According to r²SCAN, YRh3Si2 [P6/mmm] has a field gradient Vzz (Y) of 2.55 ×10²¹ V/m², a field gradient's asymmetry (Y) of 0.00, a field gradient Vzz (Rh) of 4.79 ×10²¹ V/m², a field gradient's asymmetry (Rh) of 0.15, a field gradient Vzz (Si) of -4.01 ×10²¹ V/m² and a field gradient's asymmetry (Si) of 0.00. According to r2SCAN+rVV10, CdSn3I6Br2 [C2/m] has a calculated least direct gap with spin-orbit coupling of 1.70 eV. According to r²SCAN, Ca2CuScO3Se [P4/nmm] has an energy above hull of 87 meV/atom, a cohesive energy of 5.55 eV/atom and a density of 4.35 g/cm³. According to r²SCAN, intermetallic VMoCrMn [F-43m] has a colour CIELAB (L*) of 81, a colour CIELAB (a*) of 0.00, a colour CIELAB (b*) of -1 and a colour CIELAB (C*) of 1.